Computed values

| crystal | symmetry | method | DOS(E$_F$) [states/eV per atom] | Fermi velocity averaged over the Fermi surface [10⁵ m/s] |
|---|---|---|---|---|
| Bi | Fm$\bar{3}$m, cubic | RPBE | 0.723 | 12.26 |